- TaNb6N7 (tantalum niobium nitride) in R-3m: PET-MAD-S 1.6 (machine-learned potential) bulk modulus 249 GPa
- NbSe2 (niobium selenide), 2D sheet: vdW-DF2 work function 5.8 eV
- Al7P3As2Sb2 in R3m: revTPSS (remark: doubtful: it includes the strain energy of another functional's geometry) formation energy -0.3 eV per atom
- fcc Al, at p = 6 GPa: PBE+D3 density of states within about 0.2 eV of the Fermi level 0.350 states/eV per atom, mean Fermi velocity 14.98 10⁵ m/s
- PdAu3 intermetallic in I4/mmm, [001] axis strained uniaxially by -0.75%: DFT-PBEsol density of states within about 0.2 eV of the Fermi level 0.325 states/eV per atom, mean Fermi velocity 9.218 10⁵ m/s, energy relative to the unstrained cell 0.152 meV/atom, uniaxial stress, positive in tension -0.317 GPa
- GeTe in P6_3/mmc: DFT (LDA) (remark: doubtful) density of states within about 0.2 eV of the Fermi level 0.170 states/eV per atom
- LiInO2 (lithium indium oxide) in Pna2_1, at p = 4 GPa: DFT-PBE volume 13 Å³ per atom
- PbCaH4 in Pmn21: DFT-PBE (remark: doubtful: the gap is so narrow that the bands may be crossed or inverted) theoretical smallest direct gap 1.568 eV
- WReS4 (tungsten rhenium sulfide) in P-3m1: PBE+D3(BJ) (remark: doubtful) density of states within about 0.4 eV of the Fermi level 0.448 states/eV per atom
- Ti2CS2 in I4/mmm: r²SCAN+D3(BJ) volume 17 Å³ per atom
- LiH (lithium hydride) in P6_3/mmc: DFT-PBE bulk modulus 30 GPa [measured: LiH (Fm-3m): bulk modulus 32.35 GPa (298 K, adiabatic)]
- Mg4PbSiO8 in F-43m, +2% biaxial strain in the (111) plane: HSE06@PBE theoretical smallest direct gap 3.184 eV
- MnFe2Co4Ni5 in Pmm2, +0.8% biaxial strain in the (001) plane: DFT-PBE volume 11 Å³ per atom
- FePt2Ni5 intermetallic in P4/mmm: DFT-PBEsol volume 12 Å³ per atom
- α-FeSO4 in Cmcm, spins ferromagnetic: DFT-HSE06 net magnetic moment 0.7 μB per atom
- HfSSe in P2_1/m, [001] axis strained uniaxially by -1.6%: r²SCAN+rVV10 theoretical band gap 1.0 eV